DFT results

With DFT-r2SCAN, we obtain for Au₃Ga in Imm2, orthorhombic an Au 5d PDOS per atom integrated over occupied states of 9.7, an occupied Au 5d band center relative to the Fermi level of -4.65 eV, a Ga 4s PDOS per atom integrated over occupied states of 1.3, an occupied Ga 4s band center relative to the Fermi level of -7.13 eV, a Ga 4p PDOS per atom integrated over occupied states of 2.4 and an occupied Ga 4p band center relative to the Fermi level of -4.51 eV.

Calculations on UTe₄Cl₆ in C2/m, monoclinic with r2SCAN+rVV10 yield a density of states at the Fermi level of 0.48 per eV per atom.

With DFT-r2SCAN, we obtain for La₃SnGe in Fmmm, orthorhombic a La 5d PDOS at EF (states/eV/La atom) of 0.28, a La 4f PDOS at EF (states/eV/La atom) of 0.038, a Sn 5s PDOS at EF (states/eV/Sn atom) of 0.005, a Sn 5p PDOS at EF (states/eV/Sn atom) of 0.075, a Ge 4s PDOS at EF (states/eV/Ge atom) of 0.004 and a Ge 4p PDOS at EF (states/eV/Ge atom) of 0.12.

With DFT-r2SCAN, we obtain for Ag6Sn5 in C2/c a plasma energy ħω_p of 5.22 eV, an rms electron group velocity at EF of 8.06 ×10⁵ m/s, a product of electrical resistivity ρ and carrier mean free path λ of 15.4 ×10⁻¹⁶ Ω m², a ħω_p,min of 4.98 eV, a maximum Drude plasma frequency of 5.64 eV and a resistivity–mean free path product along the best axis of 13.7 ×10⁻¹⁶ Ω m².